orthorhombic Zn₃In (Cmcm, no. 63), (110) facet, 9.7 Å film | GGA-PBEsol | E_surf: 0.70 J m-2
cubic ZrAu₂Ga (Fm3̄m, no. 225), (110) facet, 9.3 Å film | r2SCAN+rVV10+SOC (remark: doubtful: it includes the strain energy of another functional's geometry) | E_surf: 1.43 J m-2
hexagonal Zr₂VFe₃ (P6₃/mmc, no. 194), (101̄0) facet, 8.7 Å film | GGA-PBEsol (remark: doubtful) | E_surf: 2.53 J m-2
hexagonal Hf₂Mn₃Ge (P6₃/mmc, no. 194), (101̄0) facet, 4.3 Å film | r2SCAN meta-GGA (remark: doubtful: the cell isn't fully relaxed) | E_surf: 2.06 J m-2
monoclinic CaWO₄ (calcium tungsten oxide) (P2/c, no. 13), (010) facet, 11.5 Å film | MACE-MPA-0 (machine-learned potential) | E_surf: 0.50 J m-2
orthorhombic YNiAl₃ (Pnma, no. 62), (001) facet, 10.6 Å film | GGA-PBEsol | E_surf: 1.86 J m-2
hexagonal Mg₂RhAl₃ (P6₃/mmc, no. 194), (101̄0) facet, 4.5 Å film | r2SCAN meta-GGA | E_surf: 1.09 J m-2
orthorhombic CoGa₂ (Fddd, no. 70), (010) facet, 4.3 Å film | HSE06 hybrid DFT (remark: doubtful: it includes the strain energy of another functional's geometry) | E_surf: 1.49 J m-2
tetragonal HfNb₂Si₂ (P4/mbm, no. 127), (100) facet, 13.6 Å film | DFT-LDA (remark: doubtful: it includes the strain energy of another functional's geometry) | E_surf: 2.94 J m-2
Ba2YMoO6 (Fm-3m), (110) surface, 11.8 Å film | HSE06 hybrid DFT (remark: doubtful: it includes the strain energy of another functional's geometry) | E_surf: 1.16 J m-2
CaNi4Sn6 (I-42m), (001) surface, 9.4 Å film | HSE06 hybrid DFT (remark: doubtful: it includes the strain energy of another functional's geometry) | E_surf: 0.59 J m-2
tetragonal Sc₅AuCu₄ (P4/mmm, no. 123), (110) facet, 9.2 Å film | PET-OMAD-S (machine-learned potential) | E_surf: 1.22 J m-2
cubic VTc (Pm3̄m, no. 221), (110) facet, 8.5 Å film | HSE12s (remark: doubtful: it includes the strain energy of another functional's geometry) | E_surf: 3.55 J m-2
tetragonal Mo₈Cr (I4/mmm, no. 139), (100) facet, 9.3 Å film | GGA-PBEsol | E_surf: 3.42 J m-2
rhombohedral BaCu₂Al (R3̄m, no. 166), (101̄0) facet, 6.2 Å film | HSEsol (remark: doubtful: it includes the strain energy of another functional's geometry) | E_surf: 1.11 J m-2
orthorhombic Ti₅Ge (Cmmm, no. 65), (010) facet, 12.7 Å film | PET-OMAD-S (machine-learned potential) | E_surf: 1.95 J m-2